Calculated properties

crystal	space group	case	method	result
Rb2CdF2Cl2	I4/mmm	at 6 GPa	HSE06	theoretical band gap 5.67 eV
Al4TiO8	C2/m	-	MACE-MPA-0 (machine-learned potential)	G_VRH 90.48 GPa; VRH Young's modulus 229.8 GPa; Poisson's ratio (Voigt–Reuss–Hill average) 0.270; aggregate compressional wave velocity VP 9.110 km/s; transverse elastic wave velocity in the polycrystal 5.114 km/s; Debye temperature derived from elastic moduli 774.3 K